DFT results

Ba3Pt2 [R-3c] by r2SCAN → orbital-resolved DOS at EF for Ba 5d (eV⁻¹ per Ba atom) 0.50, orbital-resolved DOS at EF for Pt 5d (eV⁻¹ per Pt atom) 0.056